N3Nb2Ta [P2/m] was studied in r2SCAN, where its lattice constant a equals 5.414 Å, its lattice constant b equals 3.109 Å, its lattice constant c equals 7.640 Å, its density equals 10.56 g/cm³, its mean distance to the nearest neighbour equals 2.173 Å and its β of the conventional cell equals 90.13 °.